According to HLE17, orthorhombic ordered Ba0.75Ca0.25Se (Cmmm) has a calculated band gap of 2.8 eV. According to r²SCAN, the Pt_Ge defect in D03 Fe3Ge (1/8 substitution) has a density of states within about 0.4 eV of the Fermi level of 0.762 states/eV per atom, a spin polarisation near the Fermi level of -51.44 % and a largest spin moment on one atom of 2.739 μB. At the BEEF-vdW level, monoclinic NaScAs2O7 (C2) shows a calculated band gap of 4.0 eV. According to HSE, the As_O defect in B8 barium oxide (1/24 substitution) has a calculated widest gap near the Fermi level of 1.341 eV, a calculated gap between filled and empty levels of 1.341 eV and a net spin moment of the cell of 1 μB. In the lab, undoped BaO (Fm-3m) shows a band gap of 4.2 eV (single crystal). At the r²SCAN+D3(BJ)-ATM level, the (11-20) facet of hexagonal RbCaCO3F (P-6m2) (5.1 Å thick film) shows a calculated smallest direct gap of 4.658 eV. At the HSE level, monoclinic calcium metatantalate (C2/m) shows a calculated band gap of 5.9 eV. As measured, CaTa2O6 (phase not stated) has a band gap of 4.0 eV. According to vdW-DF2, tetragonal diiron silicide (P4/mmm) has a density of states within about 0.2 eV of the Fermi level of 0.648 states/eV per atom, a spin polarisation near the Fermi level of 30.86 % and a largest spin moment on one atom of 2.555 μB. According to SG4, the Cd_As^{×} defect in monoclinic ordered CdSnAs0.5Sb1.5 (C2) (32-site supercell, all Δμ = 0 relative to the elemental phases) (remark: doubtful: it includes the strain energy of another functional's geometry) has a formation energy of 1.1 eV. According to PBEsol+DMFT, the (100) facet of tetragonal LaCuCoP2 (I-4m2) (5.9 Å thick film) has a largest lasting moment of a d shell in the paramagnet of 0.446 μB, a largest instantaneous moment of a d shell of 1.455 μB and a mass enhancement of the quasiparticles of 1.232. According to GGA-PBEsol, the Al_Pt defect (next to 4 Mg and 8 Pt) in tetragonal MgPt6Ga (P4/mmm) (1/24 substitution) has a density of states within about 0.4 eV of the Fermi level of 0.612 states/eV per atom. At the HSE12s level, a (100) surface slab of Ag4Al3 (thickness ≈ 11 Å, indexed as {211} in the underlying cubic cell, Hg substituted for the outermost Ag) (remark: doubtful) shows a density of states within about 0.2 eV of the Fermi level of 0.260 states/eV per atom. At the PBEsol+SOC level, Co substituting for Sn in SnSb2Te4 (R-3m) (1 in 4) (remark: doubtful: the moment doesn't fit the electron count, so bands are partly filled on this k-mesh) shows a net spin moment of the cell of 2.598 μB, a largest spin moment on one atom of 1.796 μB and a largest orbital moment on one atom, in size of 0.368 μB. At the vdW-DF3-opt1 level, the (100) facet of tetragonal La3Si2C2 (I4/mmm) (9.5 Å thick film) shows a work function of 3.4 eV. At the r²SCAN+rVV10 level, rhombohedral NiAgCu5 (R3m) shows a density of states within about 0.2 eV of the Fermi level of 0.415 states/eV per atom, a spin polarisation near the Fermi level of -21.81 % and a largest spin moment on one atom of 0.400 μB. According to r²SCAN, the Cu_Ag defect (next to 8 Ag and 4 Zn) in monoclinic Ag4Zn (C2/m) (1/28 substitution) has a lattice constant a of 4.835 Å, a lattice constant b of 14.66 Å, a lattice constant c of 2.905 Å, a mean distance from the doped site to its 12 nearest neighbours of 2.795 Å and a change in volume per atom of -0.969 %. According to GGA-PBEsol, the (010) surface of Pb2HgO2Cl2 (C2/m) (5.8 Å film) has a calculated smallest direct gap of 2.391 eV. According to r²SCAN+rVV10, the Sn_Se^{×} defect (next to 3 Ca, 1 Mn and 2 Sn) in monoclinic Ca2MnSnSe4 (P2/m) (simulation box of 32 atoms) (remark: doubtful: the run may have ended in a false, metastable or unconverged electronic or spin state) has a net spin moment of the cell of 22 μB. At the HISS level, the (10-10) facet of hexagonal WCr2 (P6_3/mmc) (4.1 Å thick film) shows a calculated band gap of 0.0 eV. At the r²SCAN level, orthorhombic Zr3AlO (Cmcm) shows a lattice constant a of 3.390 Å, a lattice constant b of 11.43 Å, a lattice constant c of 8.902 Å, a density of 6.098 g/cm³, a mean distance to the nearest neighbour of 2.405 Å and a mean distance from Al to its 8 nearest neighbours of 2.866 Å. At the HSE level, the (110) facet of monoclinic Sr3NiAu (C2/m) (12.0 Å thick film) shows a calculated band gap of 0.0 eV. According to SevenNet-l3i5 (machine-learned potential), monoclinic ordered Hf0.25Ti0.75Zr2N (C2/m) has a shear modulus (Hill average) of 50.66 GPa, a Young's modulus (Hill average) of 134.6 GPa, a highest zone-centre vibration of the computed cell of 611.4 cm⁻¹, an energy of mixing from HfZr2N and TiZr2N in the Immm structure of 8.409 meV/atom, a Poisson's ratio (Hill average) of 0.329 and a longitudinal speed of sound in a polycrystal of 5.453 km/s. According to HSE, orthorhombic ordered LaGa0.5Al2.5 (Amm2) (remark: doubtful) has a density of states within about 0.2 eV of the Fermi level of 0.244 states/eV per atom. According to HSE, the Sb_P^{×} defect (site 3 of 3) in rhombohedral Al2B2P3Sb (R3m) (32-site supercell, all Δμ = 0 relative to the elemental phases) (remark: doubtful: it includes the strain energy of another functional's geometry) has a formation energy of 0.4 eV. At the optB88-vdW level, a sheet of Hf2TiTe6 (C2/m) (2 layers) shows a work function of 4.9 eV.